Calculated properties

SnHgK2Se4 (space group I-42m) / PBEsol / calculated electronic band gap 1.49 eV [experiment: SnHgK2Se4 (tetragonal): band gap 2.01 eV]
SrWO4 (space group Cmc21), (110) surface, 11.2 Å film / HISS (remark: doubtful: the cells may differ in a second way, such as a distortion that only some of them made, so their differences needn't come from the stated change) / calculated electronic band gap 5.38 eV
In6PSb5 (space group C2), (1 0 0) surface, 13.6 Å thick film / HSE06 / calculated electronic band gap 1.03 eV
Pd5Mo (space group Cmmm), (0 1 0) surface, 11.6 Å thick film / r²SCAN / calculated electronic band gap 0.00 eV
NiY3Te (space group P21/m) / HSE12s / calculated electronic band gap 0.00 eV
Ge3C5 (space group Cm) / HSE06 / calculated electronic band gap 1.87 eV
La2SSe2 (space group Cmcm) / HSE06 / calculated electronic band gap 1.36 eV
MnK2I5 (space group I4mm), (1 0 0) surface, 12.5 Å thick film / HSE06 / calculated electronic band gap 0.72 eV
GaAu5CaGe (space group Imm2) / r2SCAN-L / calculated electronic band gap 0.00 eV
AlPtW3Mo2Ti (space group P1) / HSE06 / calculated electronic band gap 0.00 eV
HfBaSe3 (space group Cmcm), (0 0 1) surface, 5.2 Å thick film / HISS / calculated electronic band gap 2.32 eV
CoNiCuAl2 (space group P3m1), (11-20) surface, 3.9 Å film / r²SCAN / calculated electronic band gap 0.00 eV
Zn2Cu4Ca (space group I4/mmm), (1 0 1) surface, 11.7 Å thick film / r2SCAN+D4 / calculated electronic band gap 0.00 eV
Ir2RhSn4 (space group P1) / r²SCAN / calculated electronic band gap 0.00 eV
NbTaN (space group P21/m) / HSE06 / calculated electronic band gap 0.00 eV
AgNiCaGe (space group P4/nmm), (1 0 1) surface, 11.0 Å thick film / PBEsol / calculated electronic band gap 0.00 eV
SrPdNiGa5 (space group Imm2), (010) surface, 14.2 Å film / HSE06 / calculated electronic band gap 0.00 eV
CdAg2SiS2Se2 (space group Fmm2) / HSE06 / calculated electronic band gap 1.57 eV
Sn3InIr2Ca2 (space group Cm) / r2SCAN+D3(BJ)-ATM / calculated electronic band gap 0.00 eV
Sn2Pb2S3Se (space group P4mm) / HISS+SOC / calculated electronic band gap 0.25 eV
Al2CuAu4Mg (space group R-3m), (10-10) surface, 5.1 Å thick film / HSE12 / calculated electronic band gap 0.00 eV
BiCuBaAs (space group P4/nmm), (1 0 0) surface, 4.4 Å thick film / r²SCAN / calculated electronic band gap 0.00 eV
AlCr, (110)-oriented slab, ~11 Å thick, outermost Al replaced by Zn / LDA (remark: doubtful) / calculated electronic band gap 0.00 eV
Cu4Ca3Sr (space group P3m1), (11-20) surface, 8.3 Å thick film / HISS / calculated electronic band gap 0.00 eV
K2AgCoH6 (space group P-3m1) / HSE06 / calculated electronic band gap 3.39 eV
Al3InP2As2 (space group R3m), (11-20) surface, 6.0 Å thick film / HSE06 / calculated electronic band gap 1.14 eV
RuCaBN (space group P4/nmm), (1 0 0) surface, 3.6 Å thick film / r²SCAN / calculated electronic band gap 0.00 eV
MgCsP (space group P4/nmm) / HSE06 / calculated electronic band gap 2.14 eV
Pd4Cr (space group I4/m), (1 1 0) surface, 4.3 Å thick film / PBEsol+DMFT (remark: not the ground state) / calculated electronic band gap 0.00 eV
Pt2IrY3Mg3 (space group P-62m), (10-10) surface, 12.6 Å thick film / HSE06 / calculated electronic band gap 0.00 eV
NaCl-type InAs / r2SCAN+SOC / calculated electronic band gap 0.00 eV [experiment: InAs (zincblende, F-43m): band gap 0.35 eV (300 K)]
Ga2Mg4N (space group I41/amd), (1 1 0) surface, 6.0 Å thick film / PBEsol / calculated electronic band gap 0.00 eV